Simulation summary

Q: What does r2SCAN shifted to the HSE06 gap give for SrGeOS2 (space group P212121)?
A: The long-wavelength refractive index is 2.00, the ion-clamped dielectric constant is 4.00, the real part of the complex refractive index at 589 nm is 2.06, the Δn(λ → ∞) is 0.121, the birefringence (λ = 589 nm) is 0.136 and the V-number is 24.

Task: estimate the r2SCAN shifted to the HSE06 gap with spin–orbit coupling result for CsLi2AcBi2 (space group P-3m1).
Answer: long-wavelength refractive index 3.25, ion-clamped dielectric constant 10.5, real part of the complex refractive index at 589 nm 3.18, Δn(λ → ∞) 0.101, birefringence (λ = 589 nm) 0.070 and direct-transition absorption onset at α = 1 × 10⁴ cm⁻¹ 0.91 eV

Task: estimate the r2SCAN+rVV10 shifted to the HSE06 gap result for NbOICl2 (space group C2).
Answer: long-wavelength refractive index 2.37, ion-clamped dielectric constant 5.63, real part of the complex refractive index at 589 nm 2.82, Δn(λ → ∞) 0.391, birefringence (λ = 589 nm) 0.903 and direct-transition absorption onset at α = 1 × 10⁴ cm⁻¹ 2.10 eV

Q: What does r2SCAN+U shifted to the HSE06 gap give for alpha-manganese orthogermanate?
A: The long-wavelength refractive index is 1.87, the ion-clamped dielectric constant is 3.48, the real part of the complex refractive index at 589 nm is 1.90, the Δn(λ → ∞) is 0.066, the birefringence (λ = 589 nm) is 0.070 and the V-number is 30.
Experiment gives Mn2GeO4 (high-pressure form, orthorhombic, Pbam) a refractive index of 2.04 (mean index).

Task: estimate the r2SCAN+rVV10 shifted to the HSE06 gap result for Cu(BF4)2 (space group C2/m).
Answer: long-wavelength refractive index 1.39, ion-clamped dielectric constant 1.92, real part of the complex refractive index at 589 nm 1.39, Δn(λ → ∞) 0.063, birefringence (λ = 589 nm) 0.068 and V-number 92

Task: estimate the r2SCAN+U shifted to the HSE06 gap result for LuMnF5 (space group C2/c).
Answer: long-wavelength refractive index 1.47, ion-clamped dielectric constant 2.15, real part of the complex refractive index at 589 nm 1.48, Δn(λ → ∞) 0.021, birefringence (λ = 589 nm) 0.022 and V-number 78

Task: estimate the r2SCAN shifted to the HSE06 gap result for Ba3WN4 (space group Pbca).
Answer: long-wavelength refractive index 2.28, ion-clamped dielectric constant 5.21, real part of the complex refractive index at 589 nm 2.41, Δn(λ → ∞) 0.054, birefringence (λ = 589 nm) 0.065 and V-number 12

Task: estimate the r2SCAN shifted to the HSE06 gap result for AcNbON2 (space group P4mm).
Answer: long-wavelength refractive index 3.16, ion-clamped dielectric constant 10.0, real part of the complex refractive index at 589 nm 3.11, Δn(λ → ∞) 0.885, birefringence (λ = 589 nm) 0.650 and direct-transition absorption onset at α = 1 × 10⁴ cm⁻¹ 1.39 eV

Q: What does r2SCAN+rVV10 shifted to the HSE06 gap give for C10H14GeN6O4 (space group C2/c)?
A: The long-wavelength refractive index is 1.74, the ion-clamped dielectric constant is 3.02, the real part of the complex refractive index at 589 nm is 1.78, the Δn(λ → ∞) is 0.259, the birefringence (λ = 589 nm) is 0.282 and the V-number is 21.

Q: What does r2SCAN shifted to the HSE06 gap give for Li13P4N10Br3 (space group Fm-3m)?
A: The long-wavelength refractive index is 1.89, the ion-clamped dielectric constant is 3.59, the real part of the complex refractive index at 589 nm is 1.92, the V-number is 42, the direct-transition absorption onset at α = 1 × 10⁴ cm⁻¹ is 5.83 eV and the calculated absorption edge offset above Eg is 1.09 eV.

Task: estimate the r2SCAN+U shifted to the HSE06 gap result for potassium hexafluoronickelate(IV) (space group Fm-3m).
Answer: long-wavelength refractive index 1.60, ion-clamped dielectric constant 2.56, real part of the complex refractive index at 589 nm 1.63, V-number 24, direct-transition absorption onset at α = 1 × 10⁴ cm⁻¹ 4.85 eV and calculated absorption edge offset above Eg 0.26 eV

Q: What does r2SCAN shifted to the HSE06 gap give for DyCo(CN)6 (space group P63/mmc)?
A: The long-wavelength refractive index is 1.56, the ion-clamped dielectric constant is 2.44, the real part of the complex refractive index at 589 nm is 1.58, the Δn(λ → ∞) is 0.024, the birefringence (λ = 589 nm) is 0.026 and the V-number is 38.

Task: estimate the r2SCAN+U+rVV10 shifted to the HSE06 gap result for chromium tetrafluoride (space group P21/c).
Answer: long-wavelength refractive index 1.78, ion-clamped dielectric constant 3.16, real part of the complex refractive index at 589 nm 1.84, Δn(λ → ∞) 0.325, birefringence (λ = 589 nm) 0.377 and direct-transition absorption onset at α = 1 × 10⁴ cm⁻¹ 2.85 eV

Q: What does r2SCAN+U shifted to the HSE06 gap give for SrNi2TeO6 (space group R3)?
A: The long-wavelength refractive index is 2.00, the ion-clamped dielectric constant is 4.01, the real part of the complex refractive index at 589 nm is 2.05, the Δn(λ → ∞) is 0.008, the birefringence (λ = 589 nm) is 0.009 and the V-number is 28.

Q: What does r2SCAN shifted to the HSE06 gap give for InBS2 (space group R-3m)?
A: The long-wavelength refractive index is 2.80, the ion-clamped dielectric constant is 7.82, the real part of the complex refractive index at 589 nm is 3.24, the Δn(λ → ∞) is 0.115, the birefringence (λ = 589 nm) is 0.199 and the direct-transition absorption onset at α = 1 × 10⁴ cm⁻¹ is 2.32 eV.

Q: What does r2SCAN+U shifted to the HSE06 gap give for langbeinite-type K2Be3Mn2F12?
A: The long-wavelength refractive index is 1.38, the ion-clamped dielectric constant is 1.91, the real part of the complex refractive index at 589 nm is 1.39, the V-number is 100, the direct-transition absorption onset at α = 1 × 10⁴ cm⁻¹ is 7.31 eV and the calculated absorption edge offset above Eg is 1.55 eV.